Simulation summary

## single cobalt adatom on Al(111) whose surface layer is a quarter Ru
transition-state theory on RPBE results
remark: not checked against measurements; the adatom is metastable, as it's lower once it enters or rearranges the surface; functionals disagree on its spin; the added element's arrangement is assumed; the prefactor is assumed, and may be tenfold off; only a scale, as the barrier is under 3 kT
rate per path of exchange with a surface atom (400 °C): 1.3e+12 s⁻¹

## a single Ni adatom on Mo(211)
transition-state theory on r²SCAN+rVV10 results
remark: this method missed its lab check on barriers; the program warned about an electronic state; the slab's magnetism may be an artefact; the prefactor is assumed, and may be tenfold off
rate per path of exchange with a surface atom (25 °C): 3.2e-15 s⁻¹
rate per path of exchange with a surface atom (100 °C): 8.6e-10 s⁻¹
rate per path of exchange with a surface atom (250 °C): 0.0013 s⁻¹
rate per path of exchange with a surface atom (400 °C): 3.6 s⁻¹

## isolated Ru adatom on Au(111) under 1.5% biaxial tensile strain
transition-state theory on r²SCAN+rVV10 results
remark: not checked against measurements; the prefactor is assumed, and may be tenfold off
rate per path of exchange with a surface atom (25 °C): 2.3 s⁻¹
rate per path of exchange with a surface atom (100 °C): 610 s⁻¹
rate per path of exchange with a surface atom (250 °C): 350000 s⁻¹
rate per path of exchange with a surface atom (400 °C): 1.2e+07 s⁻¹